r2SCAN meta-GGA gives the calcium copper rhodium nitride Ca2CuRhN2 [Pmmm] a G of 52.6 GPa, a modulus of elasticity of 136 GPa, a Poisson's ratio of 0.29, a density ρ of 4.82 g/cm³, a bulk modulus of 97.9 GPa and an AU of 2.0.
r²SCAN+rVV10 predicts that C4H14F5N2Sc [Ibam] has a G of 14.2 GPa, a modulus of elasticity of 37.4 GPa, a Poisson's ratio of 0.32, a density ρ of 1.81 g/cm³, a bulk modulus of 30.3 GPa and an AU of 1.6.
r²SCAN+rVV10 predicts that the bismuth gallium telluride BiGaTe [Pm] has a G of 11.6 GPa, a modulus of elasticity of 29.5 GPa, a Poisson's ratio of 0.28, a density ρ of 6.47 g/cm³, a bulk modulus of 20.3 GPa and an AU of 2.9.
r²SCAN+U gives BaCoMnO5Y [Cm] a G of 69.8 GPa, a modulus of elasticity of 180 GPa, a Poisson's ratio of 0.29, a density ρ of 6.05 g/cm³, a bulk modulus of 134 GPa and an AU of 0.88.
r2SCAN meta-GGA predicts that B20 osmium monosilicide has a G of 88.1 GPa, a modulus of elasticity of 234 GPa, a Poisson's ratio of 0.33, a density ρ of 13.5 g/cm³, a bulk modulus of 224 GPa and an AU of 3.9. In experiments on it, the density is 13.71 g/cm³ (FeSi type).
r2SCAN meta-GGA predicts that the calcium manganese nitride Ca8Mn3N8 [C2/m] has a G of 46.3 GPa, a modulus of elasticity of 116 GPa, a Poisson's ratio of 0.26, a density ρ of 3.25 g/cm³, a bulk modulus of 77.7 GPa and an AU of 0.20.
r2SCAN meta-GGA predicts that the calcium yttrium oxide CaY2O4 [Cmcm] has a G of 52.5 GPa, a modulus of elasticity of 139 GPa, a Poisson's ratio of 0.32, a density ρ of 4.74 g/cm³, a bulk modulus of 129 GPa and an AU of 3.2.
r2SCAN meta-GGA gives Nb4VMo3 [Pmmm] a G of 69.9 GPa, a modulus of elasticity of 187 GPa, a Poisson's ratio of 0.34, a density ρ of 8.91 g/cm³, a bulk modulus of 196 GPa and an AU of 0.62.
r2SCAN meta-GGA predicts that the barium strontium zinc fluoride BaSrZn2F8 [I-4] has a G of 17.4 GPa, a modulus of elasticity of 47.8 GPa, a Poisson's ratio of 0.37, a density ρ of 4.54 g/cm³, a bulk modulus of 61.1 GPa and an AU of 1.2.
r²SCAN+rVV10 predicts that the barium rhodium arsenide Ba6Rh2As [C2/m] has a G of 8.4 GPa, a modulus of elasticity of 22.7 GPa, a Poisson's ratio of 0.35, a density ρ of 5.50 g/cm³, a bulk modulus of 25.6 GPa and an AU of 7.2.
r2SCAN meta-GGA gives BaSn3 [P63/mmc] a G of 15.6 GPa, a modulus of elasticity of 40.4 GPa, a Poisson's ratio of 0.30, a density ρ of 6.34 g/cm³, a bulk modulus of 32.9 GPa and an AU of 0.06.
r2SCAN meta-GGA gives the gold iridium selenide AuIrSe2 [R-3m] a G of 30.9 GPa, a modulus of elasticity of 84.5 GPa, a Poisson's ratio of 0.37, a density ρ of 10.2 g/cm³, a bulk modulus of 99.6 GPa and an AU of 2.9.
r²SCAN+rVV10 predicts that BaCuSb [P-6m2] has a G of 32.9 GPa, a modulus of elasticity of 81.3 GPa, a Poisson's ratio of 0.24, a density ρ of 6.23 g/cm³, a bulk modulus of 50.5 GPa and an AU of 0.13.
r²SCAN+rVV10 gives tetragonal thallium indium diselenide [I4/mcm] a G of 16.4 GPa, a modulus of elasticity of 42.0 GPa, a Poisson's ratio of 0.28, a density ρ of 7.11 g/cm³, a bulk modulus of 31.3 GPa and an AU of 0.46. Measurements on TlInSe2 (I4/mcm) find a density of 7.18 g/cm³ (tetragonal, single crystal, 293 K).
r2SCAN meta-GGA gives the barium magnesium germanide BaMgGe2 [Pnma] a G of 31.9 GPa, a modulus of elasticity of 77.5 GPa, a Poisson's ratio of 0.21, a density ρ of 4.92 g/cm³, a bulk modulus of 44.7 GPa and an AU of 0.66.
r2SCAN meta-GGA predicts that the copper mercury aluminum sulfide CuHg2AlS4 [I-4] has a G of 23.9 GPa, a modulus of elasticity of 64.4 GPa, a Poisson's ratio of 0.35, a density ρ of 5.90 g/cm³, a bulk modulus of 71.0 GPa and an AU of 0.95.
r2SCAN meta-GGA gives MoMnAs2 [Pmn21] a G of 81.3 GPa, a modulus of elasticity of 199 GPa, a Poisson's ratio of 0.22, a density ρ of 7.75 g/cm³, a bulk modulus of 119 GPa and an AU of 0.41.
r2SCAN meta-GGA gives Hf2NbB2 [P4/mbm] a G of 122 GPa, a modulus of elasticity of 302 GPa, a Poisson's ratio of 0.23, a density ρ of 11.3 g/cm³, a bulk modulus of 189 GPa and an AU of 0.06.
r2SCAN meta-GGA gives ThB12 [Fm-3m] a G of 220 GPa, a modulus of elasticity of 502 GPa, a Poisson's ratio of 0.14, a density ρ of 5.48 g/cm³, a bulk modulus of 235 GPa and an AU of 0.09.
r2SCAN meta-GGA gives YAl intermetallic [Cmcm] a G of 36.8 GPa, a modulus of elasticity of 92.6 GPa, a Poisson's ratio of 0.26, a density ρ of 3.76 g/cm³, a bulk modulus of 63.2 GPa and an AU of 1.5. Experiment gives it a density of 3.921 g/cm³ (X-ray density).
r2SCAN meta-GGA predicts that La4GaAl [C2/m] has a G of 22.4 GPa, a modulus of elasticity of 55.6 GPa, a Poisson's ratio of 0.24, a density ρ of 6.09 g/cm³, a bulk modulus of 33.4 GPa and an AU of 0.72.
r²SCAN+U gives the bismuth manganese tin oxide Bi2MnSnO6 [R3] a G of 26.1 GPa, a modulus of elasticity of 71.2 GPa, a Poisson's ratio of 0.37, a density ρ of 8.19 g/cm³, a bulk modulus of 83.3 GPa and an AU of 5.6.
r2SCAN meta-GGA gives AgC2MgO6 [P-1] a G of 44.2 GPa, a modulus of elasticity of 115 GPa, a Poisson's ratio of 0.30, a density ρ of 4.04 g/cm³, a bulk modulus of 84.8 GPa and an AU of 1.3.
r2SCAN meta-GGA predicts that the tantalum ruthenium silicide TaRu5Si4 [P4/mmm] has a G of 99.3 GPa, a modulus of elasticity of 266 GPa, a Poisson's ratio of 0.34, a density ρ of 10.2 g/cm³, a bulk modulus of 276 GPa and an AU of 0.82.